Simulation summary

- Sc2ZrO [P63/mmc, hexagonal], (10-10)-oriented surface, thickness t = 5.4 Å: DFT-LDA (remark: doubtful: the average over energy may be far from the value at the Fermi level itself, and can even change the other way) DOS near EF (about ±0.2 eV) 1.079 states/eV per atom
- Ca3Ag2Zn [P4/mmm, tetragonal], (101)-oriented surface, thickness t = 3.4 Å: hybrid DFT (HSE06) (remark: doubtful) DOS near EF (about ±0.2 eV) 0.682 states/eV per atom
- Sc5Pd4Zn [P4/mmm], (110) surface, 4.6 Å film: DFT (r2SCAN) DOS near EF (about ±0.2 eV) 0.800 states/eV per atom
- SrAgAl2Si [Imm2, orthorhombic], (010)-oriented surface, thickness t = 8.8 Å: DFT (PBEsol) DOS near EF (about ±0.2 eV) 0.346 states/eV per atom
- BaAuIn2Ge [I4mm, tetragonal]: OFR2 DOS near EF (about ±0.2 eV) 0.314 states/eV per atom
- Mg2ScPd2 [P-3m1, trigonal], (10-11)-oriented surface, thickness t = 12.7 Å: r2SCAN+SOC DOS near EF (about ±0.2 eV) 0.551 states/eV per atom
- FeCo2Ni [P4mm], (110) surface, 5.2 Å film: hybrid DFT (HSE06) DOS near EF (about ±0.2 eV) 0.299 states/eV per atom, spin polarisation near the Fermi level -21.45 %, largest atomic spin magnetic moment 3.379 μB
- W4C3 [R-3m]: r2SCAN+rVV10 DOS near EF (about ±0.2 eV) 0.443 states/eV per atom
- MnAu2Ag6 [C2/m, monoclinic], (001)-oriented surface, thickness t = 12.1 Å: DFT (r2SCAN) DOS near EF (about ±0.2 eV) 0.283 states/eV per atom, largest atomic spin magnetic moment 4.434 μB
- Ti4PtZn, (101) film, t ≈ 9 Å, outermost Ti atoms replaced with Hf: DFT-LDA DOS near EF (about ±0.2 eV) 0.924 states/eV per atom
- V4Cr2Mn3 [P-3m1, trigonal], (11-20)-oriented surface, thickness t = 8.0 Å: DFT (r2SCAN) DOS near EF (about ±0.2 eV) 0.909 states/eV per atom
- IrSnTe4 [C2/m], (010) surface, 8.2 Å film: MS-PBEl DOS near EF (about ±0.2 eV) 0.515 states/eV per atom
- TaMoS4 [Pmma, orthorhombic], sheet, 2-layer stack: r2SCAN+D3(BJ) DOS near EF (about ±0.2 eV) 0.409 states/eV per atom
- Ag4Cu [Pmmm], (110) surface, 9.1 Å film: hybrid DFT (HSE06) (remark: doubtful) DOS near EF (about ±0.2 eV) 0.283 states/eV per atom
- Cr2Rh3Zn [P4/mmm, tetragonal], (101)-oriented surface, thickness t = 5.7 Å: vdW-DF-C09 DOS near EF (about ±0.2 eV) 1.324 states/eV per atom, spin polarisation near the Fermi level 53.58 %, largest atomic spin magnetic moment 3.605 μB
- PdNi2Al3 [P4/mmm], (110) surface, 8.2 Å film: HSE03 (remark: doubtful) DOS near EF (about ±0.2 eV) 0.346 states/eV per atom